SevenNet-0 (machine-learned potential) predicts that CaAl3Zn (I4mm) has a shear modulus (Hill average) of 18.78 GPa, a Young's modulus (Hill average) of 50.92 GPa, an elastic constant C11 of 73.93 GPa, an elastic constant C12 of 43.02 GPa, an elastic constant C13 of 51.61 GPa and an elastic constant C33 of 98.48 GPa.

PET-MAD-S 1.6 (machine-learned potential) predicts that Al6PSb5 (P3m1) has a shear modulus (Hill average) of 29.45 GPa, a Young's modulus (Hill average) of 75.04 GPa, an elastic constant C11 of 96.51 GPa, an elastic constant C12 of 38.47 GPa, an elastic constant C13 of 27.97 GPa and an elastic constant C33 of 116.8 GPa.

GGA-PBEsol predicts that CsRbLi4As2 (Pmm2) has a shear modulus (Hill average) of 11.87 GPa, a Young's modulus (Hill average) of 29.72 GPa, a Poisson's ratio (Hill average) of 0.252, a longitudinal speed of sound in a polycrystal of 3.338 km/s, a transverse speed of sound in a polycrystal of 1.921 km/s and an elastic Debye temperature of 215.6 K.

SevenNet-0 (machine-learned potential) gives Ta₄CP (#12) (remark: doubtful: it relaxed to a cell whose proportions differ from the given one's by over 8%) a shear modulus (Hill average) of 46.70 GPa, a Young's modulus (Hill average) of 126.8 GPa, a Poisson's ratio (Hill average) of 0.357, a longitudinal speed of sound in a polycrystal of 4.022 km/s, a transverse speed of sound in a polycrystal of 1.896 km/s and an elastic Debye temperature of 250.3 K.

PET-OMAD-S (machine-learned potential) gives B₅N₃AsP (#38) a shear modulus (Hill average) of 58.79 GPa, a Young's modulus (Hill average) of 155.3 GPa, a highest zone-centre vibration of the computed cell of 1431 cm⁻¹, a Poisson's ratio (Hill average) of 0.321, a longitudinal speed of sound in a polycrystal of 8.354 km/s and a transverse speed of sound in a polycrystal of 4.291 km/s.

MACE-MPA-0 (machine-learned potential) predicts that ScLuAs₂O₈ (#119) has a shear modulus (Hill average) of 64.88 GPa, a Young's modulus (Hill average) of 168.9 GPa, an elastic constant C11 of 232.1 GPa, an elastic constant C12 of 51.63 GPa, an elastic constant C13 of 102.6 GPa and an elastic constant C33 of 347.7 GPa.

PET-OMAD-S (machine-learned potential) predicts that Zn3HgSSe2Te (Pmm2) has a shear modulus (Hill average) of 22.96 GPa, a Young's modulus (Hill average) of 60.82 GPa, a highest zone-centre vibration of the computed cell of 306.0 cm⁻¹, an energy of mixing from Hg4SSe2Te and Zn4SSe2Te in the Pmm2 structure of 12.87 meV/atom, a Poisson's ratio (Hill average) of 0.324 and a longitudinal speed of sound in a polycrystal of 3.807 km/s.

rev-vdW-DF2 gives Sn₃Ge₂Si (#119) a shear modulus (Hill average) of 29.31 GPa, a Young's modulus (Hill average) of 72.35 GPa, an elastic constant C11 of 87.93 GPa, an elastic constant C12 of 17.67 GPa, an elastic constant C13 of 30.70 GPa and an elastic constant C33 of 74.10 GPa.

GGA-PBEsol gives ilmenite-type SnMgO₃ (#148) a shear modulus (Hill average) of 78.68 GPa, a Young's modulus (Hill average) of 201.4 GPa, an elastic constant C11 of 288.9 GPa, an elastic constant C12 of 124.2 GPa, an elastic constant C13 of 83.64 GPa and an elastic constant C33 of 228.9 GPa.

SevenNet-0 (machine-learned potential) predicts that In₃ScAl₂Sb₆ (indium scandium aluminum antimonide) (#25) has a shear modulus (Hill average) of 11.71 GPa, a Young's modulus (Hill average) of 32.17 GPa, a Poisson's ratio (Hill average) of 0.374, a longitudinal speed of sound in a polycrystal of 3.504 km/s, a transverse speed of sound in a polycrystal of 1.573 km/s and an elastic Debye temperature of 162.5 K.

PET-OMat-S (machine-learned potential) gives Ru₃Hf₃BP₂ (#189) a shear modulus (Hill average) of 99.77 GPa, a Young's modulus (Hill average) of 257.6 GPa, an elastic constant C11 of 338.4 GPa, an elastic constant C12 of 126.1 GPa, an elastic constant C13 of 160.3 GPa and an elastic constant C33 of 281.9 GPa.

PET-OMat-S+D3(BJ) (machine-learned potential) predicts that CdZn3SeTe3 (Amm2) has a shear modulus (Hill average) of 18.57 GPa, a Young's modulus (Hill average) of 49.43 GPa, a Poisson's ratio (Hill average) of 0.331, a longitudinal speed of sound in a polycrystal of 3.607 km/s, a transverse speed of sound in a polycrystal of 1.813 km/s and an elastic Debye temperature of 198.6 K.

PET-OMAD-S (machine-learned potential) predicts that Mg2Pt4Zn2B (I4/mmm) has a shear modulus (Hill average) of 30.24 GPa, a Young's modulus (Hill average) of 84.96 GPa, an elastic constant C11 of 245.3 GPa, an elastic constant C12 of 120.5 GPa, an elastic constant C13 of 109.5 GPa and an elastic constant C33 of 186.5 GPa.

MACE-MPA-0 (machine-learned potential) predicts that TaNbNi intermetallic (#65) has a shear modulus (Hill average) of 39.20 GPa, a Young's modulus (Hill average) of 110.2 GPa, a highest zone-centre vibration of the computed cell of 170.5 cm⁻¹, a Poisson's ratio (Hill average) of 0.405, a longitudinal speed of sound in a polycrystal of 4.580 km/s and a transverse speed of sound in a polycrystal of 1.830 km/s.

GGA-PBEsol gives Zr4C2SbS (P-6m2) a shear modulus (Hill average) of 84.51 GPa, a Young's modulus (Hill average) of 215.9 GPa, an elastic constant C11 of 241.1 GPa, an elastic constant C12 of 121.7 GPa, an elastic constant C13 of 113.4 GPa and an elastic constant C33 of 277.4 GPa.

PET-OMat-S (machine-learned potential) gives TiCuAl₂ intermetallic (#160) a shear modulus (Hill average) of 50.00 GPa, a Young's modulus (Hill average) of 129.2 GPa, an elastic constant C11 of 170.1 GPa, an elastic constant C12 of 79.51 GPa, an elastic constant C13 of 53.18 GPa and an elastic constant C33 of 222.7 GPa.